Task: estimate the HSE06 on r²SCAN+rVV10 geometries result for a free-standing (101) slab of polar orthorhombic (Pca21) ZrO2 with 6 cation layers (3 adsorbed H2O per face in a 37 Å² cell, negative face given 1 H⁺ taken from the positive face, polar direction c) (remark: not checked against measurements).
Answer: E_surf (mean of both faces, relative to the crystal and free H2O at 0 K) -0.04 J/m2

Q: What does PBEsol on r²SCAN+rVV10 geometries give for a free-standing (010) film of 6 cation layers cut from polar orthorhombic (Pmn21) HfO2 (indexed on a 3.4 × 5.1 × 3.8 Å cell, with 1 H2O taken up on each face per 26 Å² cell) (remark: the same calculation in r2SCAN+rVV10 missed its lab check)?
A: The E_surf (mean of both faces, relative to the crystal and free H2O at 0 K) is 0.35 J/m2 and the mean H2O uptake energy per molecule, relative to the adsorbate-free film (negative if downhill) is -1.040 eV.

Q: What does HSE06 on r²SCAN+rVV10 geometries give for a vacuum-separated Hf0.5Zr0.5O2 (100) slab containing 6 cation planes and constructed from the antipolar orthorhombic structure (space group Pbca) (clean film at a biaxial strain of +1.5%, Hf planes alternating with Zr planes, indexed to a 10.0 × 5.2 × 5.1 Å bulk cell) (remark: not checked against measurements; it may have no barrier to the lower form; only metastable)?
A: The E_surf (mean of both faces, relative to the equally strained crystal) is 1.75 J/m2, the relative energy (unstrained monoclinic P21/c bulk taken as zero) is 574.4 meV per cation and the absolute value of the vacuum-level discontinuity across the film is 0.00 eV.

Q: What does RPBE on rescaled PBEsol geometries give for the (40-41) Co surface in #194 (miscut from (10-10), no reconstruction, short first interlayer spacing on the terrace, lowest-energy step-edge termination (PBEsol), minimum coordination number 8 at Co) (remark: not checked against measurements)?
A: The E_surf is 2.09 J/m2.
Experiment gives Co (Fm-3m) a mean surface energy of 2.282 J/m² (high temperature, near melting point).